Calculated properties

Crystal & Functional & Remark & Result \\
\hline
a-SiAlCaOxNy (Si:Al:Ca = 61:24:15, O:N = 84:16) & r2SCAN with HSE06's shift & a learned potential made the glass & computed Tauc gap 5.727 eV; index of refraction at 633 nm 1.624 \\
amorphous Sb11Ge6Se73Te10 & r2SCAN with HSE06's shift & a learned potential made the glass; this method failed a lab check: Tauc gap, between like materials & computed Tauc gap 1.169 eV \\
amorphous In19Sb19Ge13Se49 & r2SCAN with HSE06's shift & a learned potential made the glass; this method failed a lab check: Tauc gap, between like materials & computed Tauc gap 0.752 eV \\
a-Si₀.₅₉Ge₀.₄₁O₂ & r2SCAN with HSE06's shift & a learned potential made the glass & computed Tauc gap 5.556 eV; index of refraction at 633 nm 1.543 \\
a-Hf₀.₈₂Si₀.₁₈O₂ & r2SCAN with HSE06's shift & a learned potential made the glass & computed Tauc gap 5.683 eV; index of refraction at 633 nm 1.996 \\
a-Ge₁₂Sb₁₉Se₆₉ & r2SCAN with HSE06's shift & a learned potential made the glass; this method failed a lab check: Tauc gap, between like materials & computed Tauc gap 1.504 eV \\
a-Si₀.₇₇Y₀.₂₃O₁.₈₈₅ & r2SCAN with HSE06's shift & a learned potential made the glass & computed Tauc gap 6.649 eV; index of refraction at 633 nm 1.594 \\
a-Ta₀.₈Hf₀.₂O₂.₄ & r2SCAN with HSE06's shift & a learned potential made the glass & computed Tauc gap 4.755 eV; index of refraction at 633 nm 2.086 \\
a-Sn₀.₅In₀.₂₅Zn₀.₂₅O₁.₆₃ & r2SCAN with HSE06's shift & a learned potential made the glass & computed Tauc gap 2.153 eV; index of refraction at 633 nm 2.093 \\
a-Nb₀.₅₃Ta₀.₃₉Ge₀.₀₈O₂.₄₆ & r2SCAN with HSE06's shift & a learned potential made the glass & computed Tauc gap 4.304 eV; index of refraction at 633 nm 2.112 \\
a-SiZrMgOxNy (Si:Zr:Mg = 57:22:21, O:N = 95:5) & r2SCAN with HSE06's shift & a learned potential made the glass & computed Tauc gap 5.294 eV; index of refraction at 633 nm 1.728 \\
a-Ta₀.₃₉Si₀.₃₇Hf₀.₂₄O₂.₁₉₅ & r2SCAN with HSE06's shift & a learned potential made the glass & computed Tauc gap 5.051 eV; index of refraction at 633 nm 1.830 \\